First-principles data

formula	symmetry	theory	maximum site-projected spin moment [μ_B]
RbRuF₆ (rubidium hexafluororuthenate(V))	R-3m, no. 166	MGGAC	2.295